First-principles data

Q: What does DFT (r2SCAN) give for Ag2SiSe3 (P21/c) (-3.6% uniaxial strain along [010])?
A: The strain energy is 4.062 meV/atom and the σ_uniaxial (tensile > 0) is -1.473 GPa.

Q: What does PET-OMat-S (machine-learned potential) give for CaAuSb (P63mc) (-2.4% uniaxial strain along [1-100])?
A: The strain energy is 3.755 meV/atom and the σ_uniaxial (tensile > 0) is -1.982 GPa.

Task: estimate the PET-MAD-S 1.6 (machine-learned potential) result for TaNi2Al (Fm-3m) (+1% biaxial strain in the (001) plane, other dimensions held).
Answer: strain energy 2.689 meV/atom and avg. in-plane stress (+ = tension) 3.275 GPa

Q: What does PET-OMAD-S (machine-learned potential) give for SnSi5 (tin silicide) (I-4m2) (uniaxially strained by +3% along [001], zero transverse strain)?
A: The strain energy is 6.864 meV/atom and the σ_uniaxial (tensile > 0) is 3.329 GPa.

Q: What does PET-OMAD-S (machine-learned potential) give for RbTaF3 (rubidium tantalum fluoride) (Pm-3m) (-0.75% isotropic strain within the (001) plane)?
A: The strain energy is 0.843 meV/atom and the avg. in-plane stress (+ = tension) is -1.145 GPa.

Task: estimate the PET-OMAD-S (machine-learned potential) result for KGaSe2 (potassium gallium selenide) (C2/c) (+1.6% isotropic strain within the (001) plane).
Answer: strain energy 1.114 meV/atom and avg. in-plane stress (+ = tension) 0.375 GPa

Task: estimate the MACE-MPA-0+D3(BJ) (machine-learned potential) result for Ga5In3P2As6 (R3m) (+0.8% isotropic strain within the (0001) plane).
Answer: strain energy 1.252 meV/atom and avg. in-plane stress (+ = tension) 1.016 GPa

Task: estimate the PET-OMat-S+D3(BJ) (machine-learned potential) result for rock-salt CaO (Fm-3m) (+2% biaxial strain in the (110) plane, other dimensions held).
Answer: strain energy 9.157 meV/atom and avg. in-plane stress (+ = tension) 5.099 GPa

Task: estimate the r2SCAN+D3(BJ) result for Sc4Se3SCl4 (Fmm2) (+2% biaxial strain in the (001) plane, other dimensions held).
Answer: strain energy 8.075 meV/atom and avg. in-plane stress (+ = tension) 2.550 GPa

Task: estimate the DFT (LDA) result for rhombohedral graphite (carbon) (R-3m) (-1.6% isotropic strain within the (0001) plane).
Answer: strain energy 18.91 meV/atom and avg. in-plane stress (+ = tension) -22.65 GPa

Q: What does r2SCAN+rVV10 give for Mo2Ti3Si2C7 (R3m) (-1.5% isotropic strain within the (0001) plane)?
A: The strain energy is 5.766 meV/atom and the avg. in-plane stress (+ = tension) is -5.194 GPa.

Q: What does GFN1-xTB (tight binding) give for GeBi2SeTe3 (R3m) (+1.2% isotropic strain within the (11-20) plane)?
A: The strain energy is 2.123 meV/atom and the avg. in-plane stress (+ = tension) is 1.024 GPa.

Q: What does r2SCAN+rVV10 give for SnPb5S2Te4 (Pm) (-1.2% isotropic strain within the (100) plane)?
A: The strain energy is 1.720 meV/atom and the avg. in-plane stress (+ = tension) is -0.700 GPa.

Task: estimate the SCAN+rVV10 result for hafnium oxide (HfO2) (Pca2_1) (ε_biax = +2% in the (100) plane, all other strains zero).
Answer: strain energy 15.12 meV/atom and avg. in-plane stress (+ = tension) 10.94 GPa

Q: What does DFT (PBEsol) give for GaAlB2P4 (Amm2) (-1% biaxial strain in the (001) plane)?
A: The strain energy is 2.189 meV/atom and the avg. in-plane stress (+ = tension) is -2.232 GPa.

Task: estimate the DFT (r2SCAN) result for Ba2GeO4 (I4/mmm) (+1% uniaxial strain along [001]).
Answer: strain energy 0.597 meV/atom and σ_uniaxial (tensile > 0) 1.267 GPa

Task: estimate the DFT (PBEsol) result for monoclinic bismuth oxide (+1.6% isotropic strain within the (001) plane).
Answer: strain energy 3.049 meV/atom and avg. in-plane stress (+ = tension) 1.767 GPa

Q: What does DFT (r2SCAN) give for RbBrF2 (P63/mmc) (+2% biaxial strain in the (0001) plane, other dimensions held)?
A: The strain energy is 2.299 meV/atom and the avg. in-plane stress (+ = tension) is 0.645 GPa.

Q: What does PET-OMat-S (machine-learned potential) give for SrCaIr4Ge4 (strontium calcium iridium germanide) (Cmmm) (+1.5% isotropic strain within the (001) plane)?
A: The strain energy is 5.338 meV/atom and the avg. in-plane stress (+ = tension) is 2.900 GPa.

Task: estimate the DFT (r2SCAN) result for TiSi2C3 (I-4m2) (uniaxially strained by +1.5% along [001], zero transverse strain).
Answer: strain energy 2.634 meV/atom and σ_uniaxial (tensile > 0) 5.125 GPa

Q: What does DFT (r2SCAN) give for Cd2Cs2SPo2 (C2/m) (uniaxial [001] strain of +1%)?
A: The strain energy is 0.248 meV/atom and the σ_uniaxial (tensile > 0) is 0.167 GPa.

Task: estimate the Tersoff (force field) result for beryllium oxide (BeO) (F-43m) (-1% isotropic strain within the (110) plane).
Answer: strain energy 2.475 meV/atom and avg. in-plane stress (+ = tension) -5.437 GPa

Task: estimate the WC result for 4H-zinc sulfide (uniaxial [0001] strain of +0.8%).
Answer: strain energy 0.521 meV/atom and σ_uniaxial (tensile > 0) 1.043 GPa

Q: What does DFT (r2SCAN) give for Mg2ScTaO6 (R3) (+1.5% biaxial strain in the (0001) plane, other dimensions held)?
A: The strain energy is 6.557 meV/atom and the avg. in-plane stress (+ = tension) is 6.182 GPa.

Q: What does DFT (LDA) give for ordered Mg0.75Zn0.25O (Pm-3m) (+2% isotropic strain within the (001) plane)?
A: The strain energy is 8.201 meV/atom and the avg. in-plane stress (+ = tension) is 6.672 GPa.

Q: What does rVV10 give for Mo2S2SeTe (Cm) (+2% isotropic strain within the (100) plane)?
A: The strain energy is 9.968 meV/atom and the avg. in-plane stress (+ = tension) is 3.712 GPa.

Task: estimate the WC result for Ga2PAs (P3m1) (+0.5% biaxial strain in the (0001) plane).
Answer: strain energy 0.573 meV/atom and avg. in-plane stress (+ = tension) 0.892 GPa

Task: estimate the DFT (PBEsol) result for InAlGaB2N5 (Cm) (-2.4% isotropic strain within the (001) plane).
Answer: strain energy 14.57 meV/atom and avg. in-plane stress (+ = tension) -10.70 GPa

Task: estimate the PET-OMat-S (machine-learned potential) result for ordered Sc0.75Ga0.25N (Pmmm) (+0.8% isotropic strain within the (010) plane).
Answer: strain energy 1.667 meV/atom and avg. in-plane stress (+ = tension) 2.944 GPa

Q: What does optPBE-vdW give for Cu2Sc2STe3 (C2) (+0.5% biaxial strain in the (100) plane)?
A: The strain energy is 0.254 meV/atom and the avg. in-plane stress (+ = tension) is 0.406 GPa.

Task: estimate the SCAN+rVV10 result for Al5GaP5As (Cm) (ε_biax = +2% in the (001) plane, all other strains zero).
Answer: strain energy 11.04 meV/atom and avg. in-plane stress (+ = tension) 4.028 GPa

Q: What does non-SCC DFTB (tight binding) give for SiO2 (Cc) (+0.8% biaxial strain in the (010) plane)?
A: The strain energy is 0.432 meV/atom and the avg. in-plane stress (+ = tension) is 0.607 GPa.